Calculated properties

Task: estimate the BEEF-vdW result for RbY2CsS4 (P-6m2).
Answer: lowest optical phonon at the zone centre (negative if imaginary) 42.62 cm⁻¹

Task: estimate the MACE-MPA-0 (machine-learned potential) result for Ag2PtZn (P4mm).
Answer: lowest optical phonon at the zone centre (negative if imaginary) 67.23 cm⁻¹

Task: estimate the PBEsol result for Co2NbSi2 (I4/mmm).
Answer: lowest optical phonon at the zone centre (negative if imaginary) 151.5 cm⁻¹, resistivity from phonons at 300 K (in the basal plane) 19.99 μΩ cm, resistivity from phonons at 300 K (along c) 7.994 μΩ cm, electron-phonon coupling constant λ 0.198 and electrons' mean free path at 300 K 9.402 nm

Q: What does PBEsol give for lead dioxide (PbO2) (I41/amd) (-1.5% biaxial strain in the (100) plane)?
A: The lowest optical phonon at the zone centre (negative if imaginary) is 73.96 cm⁻¹.

Task: estimate the rVV10 result for Mo2S3Te3Zr (P3m1).
Answer: lowest optical phonon at the zone centre (negative if imaginary) 19.20 cm⁻¹

Q: What does r2SCAN give for Cl3CsPd (C2/m)?
A: The lowest optical phonon at the zone centre (negative if imaginary) is 28.58 cm⁻¹.

Q: What does r2SCAN give for CdZn3O4 (R3m)?
A: The lowest optical phonon at the zone centre (negative if imaginary) is 40.15 cm⁻¹.

Task: estimate the PET-MAD-S 1.6 (machine-learned potential) result for Rb2CaF4 (I4/mmm).
Answer: lowest optical phonon at the zone centre (negative if imaginary) 58.49 cm⁻¹

Q: What does r2SCAN+D3(BJ) give for Sc3AsS2Se4 (Cm)?
A: The lowest optical phonon at the zone centre (negative if imaginary) is 64.29 cm⁻¹.

Task: estimate the PBEsol result for HfMgPt2Sr (I-4m2).
Answer: lowest optical phonon at the zone centre (negative if imaginary) 93.42 cm⁻¹, resistivity from phonons at 300 K (in the basal plane) 27.46 μΩ cm, resistivity from phonons at 300 K (along c) 39.06 μΩ cm, electron-phonon coupling constant λ 0.311 and electrons' mean free path at 300 K 6.304 nm

Task: estimate the PBEsol result for Br4InNa2Tl (P2/m).
Answer: lowest optical phonon at the zone centre (negative if imaginary) 28.56 cm⁻¹, mean electronic relative permittivity 4.149 and long-wavelength refractive index (mean over directions) 2.037

Task: estimate the PET-OMAD-S (machine-learned potential) result for ordered Mg0.5Hg0.5S0.25Se0.75 (P3m1) (-3% biaxial strain in the (10-10) plane).
Answer: lowest optical phonon at the zone centre (negative if imaginary) 15.76 cm⁻¹

Q: What does r2SCAN give for BiI3Mg3 (Pm)?
A: The lowest optical phonon at the zone centre (negative if imaginary) is 24.43 cm⁻¹.

Task: estimate the PET-OMAD-S (machine-learned potential) result for BGa3P4 (Pmm2).
Answer: lowest optical phonon at the zone centre (negative if imaginary) 88.85 cm⁻¹

Task: estimate the r2SCAN+rVV10 result for Ga2Se2Te (R-3m) (-0.5% biaxial strain in the (0001) plane).
Answer: lowest optical phonon at the zone centre (negative if imaginary) -42.31 cm⁻¹

Q: What does r2SCAN+rVV10 give for Ca3Sb2S4Te2 (R-3m)?
A: The lowest optical phonon at the zone centre (negative if imaginary) is 25.01 cm⁻¹.

Q: What does PBEsol give for Mg2STe (R3m) (+1.5% shear strain between [1-100] and [0001])?
A: The lowest optical phonon at the zone centre (negative if imaginary) is 25.71 cm⁻¹, the mean electronic relative permittivity is 5.072 and the long-wavelength refractive index (mean over directions) is 2.252.

Task: estimate the HSE06 result for CGdSn (P4/nmm) (remark: doubtful: it relaxed to a cell whose proportions differ from the given one's by over 8%).
Answer: lowest optical phonon at the zone centre (negative if imaginary) -200.2 cm⁻¹

Q: What does r2SCAN give for As2B4NSb (I-42m) (at 0.5 GPa)?
A: The lowest optical phonon at the zone centre (negative if imaginary) is 193.2 cm⁻¹, the mean electronic relative permittivity is 10.35 and the long-wavelength refractive index (mean over directions) is 3.217.

Task: estimate the PBEsol result for AgAl2AsSe2 (I-4m2).
Answer: lowest optical phonon at the zone centre (negative if imaginary) 38.91 cm⁻¹

Task: estimate the r2SCAN result for ordered Sn0.8Ge0.2Te (I4) (+1.12% shear strain between [100] and [001]).
Answer: lowest optical phonon at the zone centre (negative if imaginary) 34.36 cm⁻¹

Q: What does LDA give for AlCoSi (P21/m) (at 6 GPa)?
A: The lowest optical phonon at the zone centre (negative if imaginary) is 189.0 cm⁻¹.

Task: estimate the PBEsol result for TeZr3 (P4/mmm).
Answer: lowest optical phonon at the zone centre (negative if imaginary) -120.1 cm⁻¹

Q: What does PBEsol give for LuNbO8Si2 (I-4)?
A: The lowest optical phonon at the zone centre (negative if imaginary) is 153.0 cm⁻¹, the mean electronic relative permittivity is 4.981, the mean lattice thermal conductivity at 300 K is 9.732 W/(m K), the lattice thermal conductivity across the c axis at 300 K is 11.25 W/(m K), the lattice thermal conductivity along the c axis at 300 K is 6.697 W/(m K) and the mean lattice thermal conductivity at 300 K with a single isotope of each element is 9.744 W/(m K).